Calculated properties

* H2 adsorbed on Ru(10-15) precovered with 1.8 dmpd per nm², 1.69 nm² cell, dmpd: 2,4-dimethylpentadienyl: rev-vdW-DF2 (remark: an adsorbed state may be short-lived; it may split as it lands) closest H(ads)–Ru(surf) contact 1.73 Å, intramolecular H–H bond length of the adsorbed species 0.96 Å
* atomic H adsorbed on Ru/Si-terminated CsCl-type RuSi(110) precovered with 8.2 CH3 per nm², A = 0.97 nm²: rev-vdW-DF2 (remark: the surface itself rearranges) closest H(ads)–Ru(surf) contact 1.61 Å